Simulation summary

Ru replacing Cu at the (112)[1-10] STGB in θ-CuAl2, most open Cu substitutional site, solute coverage 1/0.83 nm⁻²
functional: DFT (r2SCAN)
remark: not checked against measurements
solute binding energy relative to a substitutional site in bulk CuAl2, negative if bound: -0.41 eV